DFT results

## tetragonal (P42/nmc) HfO2 with Ti on 6.25% of the cation sites, clamped to the polar phase's (001) plane at 0% biaxial strain, in its own lowest orientation, one quasi-random Hf30Ti2O64 cell
GGA-PBEsol results
remark: not checked against measurements; the tetragonal cell is distorted, and is tetragonal only on average
mean optical permittivity: 5.22

## Pca2_1 HfO2:(Gd,Ce) with 6.25% Gd and 3.12% Ce on the cation sublattice and 1.56% charge-compensating V_O on the O sublattice, cell and ions relaxed to zero stress, single Hf29Gd2CeO63 SQS cell
GGA-PBEsol results
remark: not checked against measurements
mean optical permittivity: 5.18

## polar orthorhombic (Pca21) HfO2 with Al on 12.5% of the cation sites and F on 6.25% of the anion sites, stress-free, one quasi-random Hf28Al4O60F4 cell
r²SCAN results
remark: not checked against measurements; a more distorted form of the stress-free polar phase is lower
mean optical permittivity: 4.40

## tetragonal (P42/nmc) ZrO2 with Y on 12.5% of the cation sites, Ce on 6.25% of the cation sites and compensating vacancies on 3.12% of the O sites, stress-free, one quasi-random Zr26Y4Ce2O62 cell
r2SCAN+rVV10 results
remark: not checked against measurements; the tetragonal cell is distorted, and is tetragonal only on average
mean optical permittivity: 5.05

## tetragonal (P42/nmc) Hf0.5Zr0.5O2 with Al on 3.12% of the cation sites, Ga on 3.12% of the cation sites and compensating vacancies on 1.56% of the O sites, stress-free, one quasi-random Hf15Zr15AlGaO63 cell
GGA-PBEsol results
remark: not checked against measurements; the tetragonal cell is distorted, and is tetragonal only on average; the cell is held, and may deform if free
mean optical permittivity: 5.25

## Be-substituted m-phase HfO2 (P21/c) with a Be cation fraction of 3.12% and a compensating O-vacancy fraction of 1.56%, cell and ions relaxed to zero stress, single Hf31BeO63 SQS cell
DFT-LDA results
remark: not checked against measurements
mean optical permittivity: 4.91

## m-phase Hf0.5Zr0.5O2 (P21/c) with a silicon content of 6.25% of all cations, cell and ions relaxed to zero stress, single Hf15Zr15Si2O64 SQS cell
DFT-LDA results
remark: not checked against measurements
mean optical permittivity: 5.03

## tetragonal (P42/nmc) phase of Hf0.5Zr0.5O2 doped with Mg on 3.12% of cation sites, with 1.56% of the O sites vacant for charge compensation, Zr16Hf15MgO63 SQS supercell, one configuration, matched to the polar phase's (001) plane at +1% biaxial strain, own lowest-energy orientation
GGA-PBEsol results
remark: not checked against measurements; the tetragonal cell is distorted, and is tetragonal only on average
mean optical permittivity: 5.24

## tetragonal (P42/nmc) ZrO2 with Si on 6.25% of the cation sites, with the dopants filling adjacent cation planes in turn, normal to the polar phase's b axis, stress-free, Zr30Si2O64 cell
DFT-LDA results
remark: not checked against measurements
mean optical permittivity: 5.47

## Hf0.5Zr0.5O2:In,Nb (12.5 and 12.5 cat%, respectively) in the monoclinic P21/c phase, cell and ions relaxed to zero stress, single Hf12Zr12In4Nb4O64 SQS cell
r2SCAN+rVV10 results
remark: not checked against measurements
mean optical permittivity: 4.91

## tetragonal (P42/nmc) phase of HfO2 doped with Ba on 3.12% of cation sites, with 1.56% of the O sites vacant for charge compensation, Hf31BaO63 SQS supercell, one configuration, matched to the polar phase's (111) plane at -3% biaxial strain, own lowest-energy orientation
r2SCAN+rVV10 results
remark: not checked against measurements; the tetragonal cell is distorted, and is tetragonal only on average
mean optical permittivity: 4.71

## Pca2_1 HfO2:(La,Al) with 3.12% La and 3.12% Al on the cation sublattice and 1.56% charge-compensating V_O on the O sublattice, cell and ions relaxed to zero stress, single Hf30LaAlO63 SQS cell
DFT-LDA results
remark: not checked against measurements
mean optical permittivity: 5.13

## Mg/Ta co-substituted Pca2₁ HfO2 (Mg on 6.25% of cation sites, Ta on 12.5% of cation sites), cell and ions relaxed to zero stress, single Hf26Ta4Mg2O64 SQS cell
GGA-PBEsol results
remark: not checked against measurements
mean optical permittivity: 5.20

## P21/c-phase Hf0.5Zr0.5O2 doped with niobium (12.5% of cation sites), charge-balanced by cation vacancies (3.12% of cation sites), cell and ions relaxed to zero stress, single Zr14Hf13Nb4O64 SQS cell
r2SCAN+rVV10 results
remark: not checked against measurements
mean optical permittivity: 4.89

## tetragonal (P42/nmc) phase of Hf0.5Zr0.5O2 doped with La on 6.25% of cation sites, with 1.56% of the O sites vacant for charge compensation, Hf15Zr15La2O63 SQS supercell, one configuration, matched to the polar phase's (111) plane at +3% biaxial strain, own lowest-energy orientation
r2SCAN+rVV10 results
remark: not checked against measurements; the tetragonal cell is distorted, and is tetragonal only on average
mean optical permittivity: 4.84

## tetragonal (P42/nmc) HfO2 with Sc on 6.25% of the cation sites and Nb on 6.25% of the cation sites, stress-free, one quasi-random Hf28Sc2Nb2O64 cell
r²SCAN results
remark: not checked against measurements; the tetragonal cell is distorted, and is tetragonal only on average; the cell is held, and may deform if free
mean optical permittivity: 4.79

## monoclinic (P21/c) ZrO2 with N on 3.12% of the anion sites and F on 3.12% of the anion sites, stress-free, Zr32O60N2F2 cell
r²SCAN results
remark: not checked against measurements
mean optical permittivity: 4.89

## Pca2_1 Hf0.5Zr0.5O2:(La,Sc) with 3.12% La and 3.12% Sc on the cation sublattice and 1.56% charge-compensating V_O on the O sublattice, cell and ions relaxed to zero stress, single Hf15Zr15LaScO63 SQS cell
r²SCAN results
remark: not checked against measurements
mean optical permittivity: 4.85

## Sc/V co-substituted Pca2₁ ZrO2 (Sc on 9.38% of cation sites, V on 9.38% of cation sites), cell and ions relaxed to zero stress, single Zr26Sc3V3O64 SQS cell
HSE results
remark: not checked against measurements
mean optical permittivity: 4.77

## polar orthorhombic (Pca21) ZrO2 with Ce on 6.25% of the cation sites, cell and ions relaxed to zero stress, single Zr30Ce2O64 SQS cell
DFT-LDA results
remark: not checked against measurements
mean optical permittivity: 5.65

## ZrO2:Mg,Ta (3.12 and 6.25 cat%, respectively) in the monoclinic P21/c phase, cell and ions relaxed to zero stress, single Zr29Ta2MgO64 SQS cell
r2SCAN+rVV10 results
remark: not checked against measurements
mean optical permittivity: 4.89

## Sb-substituted m-phase ZrO2 (P21/c) with a Sb cation fraction of 18.8% and a compensating O-vacancy fraction of 4.69%, cell and ions relaxed to zero stress, single Zr26Sb6O61 SQS cell
GGA-PBEsol results
remark: not checked against measurements
mean optical permittivity: 5.64

## tetragonal polymorph of Hf0.5Zr0.5O2 (P42/nmc), Hf16Zr16O64 SQS supercell, one configuration, matched to the polar phase's (011) plane at -3% biaxial strain, own lowest-energy orientation
GGA-PBEsol results
remark: not checked against measurements; the tetragonal cell is distorted, and is tetragonal only on average
mean optical permittivity: 5.06

## tetragonal (P42/nmc) Hf0.5Zr0.5O2 with Y on 12.5% of the cation sites and compensating vacancies on 3.12% of the O sites, clamped to the polar phase's (111) plane at +2% biaxial strain, in its own lowest orientation, one quasi-random Hf14Zr14Y4O62 cell
r²SCAN results
remark: not checked against measurements; the tetragonal cell is distorted, and is tetragonal only on average
mean optical permittivity: 4.71

## Gd,Sc-codoped m-ZrO2 (P21/c), 6.25% Gd and 6.25% Sc per cation site, compensating V_O on 3.12% of O sites, cell and ions relaxed to zero stress, single Zr28Gd2Sc2O62 SQS cell
r2SCAN+rVV10 results
remark: not checked against measurements
mean optical permittivity: 4.75

## tetragonal (P42/nmc) Hf0.5Zr0.5O2 with Ge on 3.12% of the cation sites, stress-free, one quasi-random Zr16Hf15GeO64 cell
GGA-PBEsol results
remark: not checked against measurements
mean optical permittivity: 5.37

## Y/Nb co-doped tetragonal HfO2 (P42/nmc) with 3.12% Y and 3.12% Nb on the cation sites, cell and ions relaxed to zero stress, single Hf30YNbO64 SQS cell
r²SCAN results
remark: not checked against measurements
mean optical permittivity: 4.75

## polar Pca2₁ ZrO2 containing Tm on 12.5% of cation sites together with compensating O-site vacancies on 3.12% of O sites, cell and ions relaxed to zero stress, single Zr28Tm4O62 SQS cell
DFT-LDA results
remark: not checked against measurements; the polar phase is strongly distorted
mean optical permittivity: 5.32

## HfO2:Lu,Ta (6.25 and 6.25 cat%, respectively) in the monoclinic P21/c phase, cell and ions relaxed to zero stress, single Hf28Lu2Ta2O64 SQS cell
HSE results
remark: not checked against measurements
mean optical permittivity: 4.29

## tetragonal (P42/nmc) phase of Hf0.5Zr0.5O2 doped with Gd on 6.25% of cation sites, with 1.56% of the O sites vacant for charge compensation, Hf15Zr15Gd2O63 SQS supercell, one configuration, matched to the polar phase's (111) plane at -1% biaxial strain, own lowest-energy orientation
r²SCAN results
remark: not checked against measurements; the tetragonal cell is distorted, and is tetragonal only on average
mean optical permittivity: 4.84

## monoclinic (P21/c) ZrO2 with Sc on 6.25% of the cation sites and compensating vacancies on 1.56% of the O sites, stress-free, one quasi-random Zr30Sc2O63 cell
DFT-LDA results
remark: not checked against measurements
mean optical permittivity: 5.24

## polar orthorhombic (Pca21) Hf0.5Zr0.5O2 with La on 12.5% of the cation sites and W on 6.25% of the cation sites, stress-free, one quasi-random Hf13Zr13La4W2O64 cell
HSE results
remark: not checked against measurements
mean optical permittivity: 4.54